| Formula | Space group | Case | Theory | Remark | Result | experiment |
|---|---|---|---|---|---|---|
| SrAuSi3 | I4mm | neutral Si vacancy (5-fold site), 25-atom cell | PBEsol | - | D(E) averaged from about 0.4 eV below to about 0.4 eV above E$_F$ 0.279 states/eV per atom | - |
| Si$_3$GeSn$_2$ | I-4m2 | (1 0 0) slab, 6.2 Å film with H-terminated surfaces | MACE-MPA-0 (machine-learned potential) | - | excess energy per unit surface area vs. the bulk and free H$_2$ molecules 0.203 J m-2 | - |
| Ti$_2$Mo$_2$CN | I-4m2 | (1 0 0) slab, 6.3 Å thick layer | PBEsol | - | average nearest-neighbor distance 2.003 angstrom; film thickness (nucleus to nucleus) 4.584 angstrom; minimum nearest-neighbour distance 1.963 angstrom | - |
| PdP2 | C2/c | (100) surface, 5.9 Å film | PBE | - | ionization potential 4.97 eV | - |
| AlAs | - | neutral arsenic vacancy, 32 atoms/cell | PBE | - | average outward displacement of the defect's nearest neighbors -0.222 angstrom; maximum atomic displacement in the host lattice 0.222 angstrom | - |
| Pd$_3$PtTe$_4$ | P-3m1 | (10-10) slab, 10.8 Å thick layer | PBEsol | - | surface energy γ 0.56 J m-2 | - |
| TaMoTe2Se2 | - | sheet | r2SCAN | doubtful | D(E) averaged from about 0.4 eV below to about 0.4 eV above E$_F$ 0.511 states/eV per atom | - |
| MgGeN2 | P3m1 | In substituting for Ge, 1 in 9 | HSE03 | - | M$_{tot}$ per cell 1 μ_B; largest atomic spin magnetic moment 0.338 μ_B | - |
| ordered PbS$_{0.75}$Se$_{0.25}$ | R-3m | - | HSE06 | - | calculated minimum vertical band gap 0.967 eV | - |
| CuPt-ordered InAs$_{0.5}$Sb$_{0.5}$ | - | (11-20) slab, 8.9 Å thick layer | PBEsol | - | CBM depth below vacuum 4.02 eV | - |
| ordered CdS$_{0.5}$Te$_{0.5}$ | P3m1 | - | PBEsol | doubtful | C44 11.39 GPa; Poisson's ratio from the Hill-averaged bulk and shear moduli 0.378; polycrystalline longitudinal sound velocity 3.451 km s⁻¹; polycrystalline shear wave velocity 1.528 km s⁻¹; Debye temperature Θ$_D$ from the average sound velocity 166.7 K | - |
| Zr2BC | R-3m | (10-10) surface, 3.9 Å film | PET-OMat-S (machine-learned potential) | - | surface energy γ 2.52 J m-2 | - |
| cuprite-type Ag$_2$O | - | (1 1 1) slab, 5.4 Å thick layer | HSE06 | - | calculated band-gap energy 1.66 eV | bulk Ag2O (Pn-3m): band gap 1.2 eV |
| orthorhombic NiGe | Pnma | (100) surface, 10.5 Å film | PBEsol | - | D(E) averaged from about 0.2 eV below to about 0.2 eV above E$_F$ 0.428 states/eV per atom | - |
| zinc-blende HgTe | - | - | PBEsol | - | ρ$_{calc}$ 7.875 g/cm3; average nearest-neighbor distance 2.822 angstrom; average bond length from Hg to its 4 closest atoms 2.822 angstrom | density 8.12 g/cm³ (zincblende, 300 K) |
| rock-salt PbSe | Fm-3m | (110) surface, 8.6 Å film | r2SCAN | - | calculated minimum vertical band gap 1.475 eV | bulk PbSe (rocksalt, Fm-3m): smallest direct gap 0.29 eV (300 K) |
| InGaNSb | R3m | (11-20) surface, 3.9 Å film | PBEsol | - | ionization potential 5.11 eV | - |
| B2 CoAl | Pm-3m | (110) surface, 8.0 Å film | PBEsol | - | surface energy γ 2.46 J m-2 | - |
| Sr$_2$TiRuO$_6$ | P4/mmm | hydrogen-for-oxygen substitution (next to 2 Ru), on 1 of 24 sublattice sites | PBEsol | - | substitution energy E$_{sub}$ 3.20 eV | - |
| 4H-PbI2 | P63mc | sheet, 2 layers | GLLB-SC | - | conduction-band effective mass 0.29 m_0 | - |
| Al$_2$NP | R3m | (11-20) slab, 6.9 Å thick layer | HSE06+D3(BJ) | - | CBM depth below vacuum 3.50 eV | - |
| YSc$_4$N$_5$ | I4/m | neutral yttrium vacancy, 40 atoms/cell | WC | doubtful | M$_{tot}$ per cell 0.086 μ_B; largest atomic spin magnetic moment 0.022 μ_B | - |
| W$_2$MoGe$_2$Si$_4$ | Cm | - | PBE | - | unit-cell edge length a 12.65 angstrom; unit-cell edge length b 3.267 angstrom; lattice parameter c 8.003 angstrom | - |
| Y$_4$O$_4$TeSe | Cmmm | - | HSE06@PBE | - | calculated band-gap energy 2.44 eV | - |